When a titanium-on-gallium substitution (TiGa) (site 1 of 2) in SrGa4O7 [C2/c] (1-in-8 replacement) is calculated with DFT-PBEsol, the ΔE_sub is -1.95 eV. When a gallium-on-zinc substitution (GaZn) in Cu2ZnSnS4 [Pmn21] (1-in-4 replacement) is calculated with MACE-MPA-0 (machine-learned potential), the ΔE_sub is 0.16 eV. We ran DFT (r2SCAN) on a lead-on-bismuth substitution (PbBi) in In4BiTe2 [I41/amd] (1-in-4 replacement) (remark: doubtful) and found that its ΔE_sub is 0.15 eV. When a selenium-on-oxygen substitution (SeO) (site 2 of 3) in CsLi2H3O3 [P21/m] (1-in-12 replacement) is calculated with r2SCAN+rVV10, the ΔE_sub is 2.82 eV. We ran DFT (LDA) on an antimony-on-tin substitution (SbSn) in ordered Fe3Sn0.5Si0.5 [P4/mmm] (1-in-4 replacement) (remark: doubtful: it includes the strain energy of another functional's geometry) and found that its ΔE_sub is -0.04 eV. We ran vdW-DF2 on a molybdenum-on-titanium substitution (MoTi) in TiNbSi2As2 [P4mm] (1-in-4 replacement) (remark: doubtful: it includes the strain energy of another functional's geometry) and found that its ΔE_sub is 1.04 eV. When a manganese-on-titanium substitution (MnTi) in ZrTiMoIr [F-43m] (1-in-8 replacement) is calculated with r2SCAN+rVV10, the ΔE_sub is 1.12 eV. We ran rVV10 on a bismuth-on-sulfur substitution (BiS) (next to 3 Mo) in WMoS2Te2 [R3m] (1-in-8 replacement) and found that its ΔE_sub is 2.20 eV.